Calculated properties

When multilayer WSe$_2$ with 4 layers in AbA–BcB–CbC–BcB registry (stacking listed bottom to top, anions in uppercase) is calculated with rev-vdW-DF2 (remark: not checked against measurements), the interlayer distance between the facing atomic planes of layers 1 and 2 from the bottom is 3.184 Å, the interlayer distance between the facing atomic planes of layers 2 and 3 from the bottom is 3.176 Å and the interlayer distance between the facing atomic planes of layers 3 and 4 from the bottom is 3.176 Å.
When a 5-layer stack of WS2 in AbA BcB CaC AcA CaC stacking (stacking listed bottom to top, anions in uppercase) is calculated with r2SCAN+rVV10, the interlayer distance between the facing atomic planes of layers 1 and 2 from the bottom is 3.127 Å, the interlayer distance between the facing atomic planes of layers 2 and 3 from the bottom is 3.117 Å, the interlayer distance between the facing atomic planes of layers 3 and 4 from the bottom is 3.125 Å and the interlayer distance between the facing atomic planes of layers 4 and 5 from the bottom is 3.134 Å.
When a stack of MoS2, WS2 and MoS2 (bottom to top) in AbA BcB CaC stacking (sites lettered from the bottom, anions in capitals, strained to a common lattice) is calculated with LDA (remark: not checked against measurements), the interlayer distance between the facing atomic planes of layers 1 and 2 from the bottom is 2.922 Å and the interlayer distance between the facing atomic planes of layers 2 and 3 from the bottom is 2.914 Å.
When a 5-layer stack of BN in Ab Ca Bc Ab Ba stacking (sites lettered from the bottom, anions in capitals) is calculated with LDA (remark: not checked against measurements), the interlayer distance between the facing atomic planes of layers 1 and 2 from the bottom is 3.227 Å, the interlayer distance between the facing atomic planes of layers 2 and 3 from the bottom is 3.233 Å, the interlayer distance between the facing atomic planes of layers 3 and 4 from the bottom is 3.229 Å and the interlayer distance between the facing atomic planes of layers 4 and 5 from the bottom is 3.248 Å.
We ran r2SCAN+rVV10 on a stack of α-In2Se3 (fourfold side up), α-In2Se3 (fourfold side down) and α-In2Se3 (fourfold side down) (bottom to top) in AcBbA BaAcB AbBcA stacking (stacking listed bottom to top, anions in uppercase) (remark: not checked against measurements; rough, as the gap is nearly or fully closed) and found that its interlayer distance between the facing atomic planes of layers 1 and 2 from the bottom is 3.166 Å and its interlayer distance between the facing atomic planes of layers 2 and 3 from the bottom is 3.104 Å.
We ran rev-vdW-DF2 on AbA BaB AbA BaB AbA-stacked 5-layer MoS$_2$ (stacking listed bottom to top, anions in uppercase) (remark: not checked against measurements) and found that its interlayer distance between the facing atomic planes of layers 1 and 2 from the bottom is 3.043 Å, its interlayer distance between the facing atomic planes of layers 2 and 3 from the bottom is 3.042 Å, its interlayer distance between the facing atomic planes of layers 3 and 4 from the bottom is 3.042 Å and its interlayer distance between the facing atomic planes of layers 4 and 5 from the bottom is 3.043 Å.
When a 4-layer stack of InSe in AbbA BccB CbbC BccB stacking (stacking listed bottom to top, anions in uppercase) is calculated with optB86b-vdW (remark: not checked against measurements), the interlayer distance between the facing atomic planes of layers 1 and 2 from the bottom is 3.010 Å, the interlayer distance between the facing atomic planes of layers 2 and 3 from the bottom is 3.073 Å and the interlayer distance between the facing atomic planes of layers 3 and 4 from the bottom is 3.077 Å.
We ran r2SCAN+rVV10 on a 3-layer stack of GaSe in AbbA CaaC AccA stacking (stacking listed bottom to top, anions in uppercase) and found that its interlayer distance between the facing atomic planes of layers 1 and 2 from the bottom is 3.296 Å and its interlayer distance between the facing atomic planes of layers 2 and 3 from the bottom is 3.327 Å.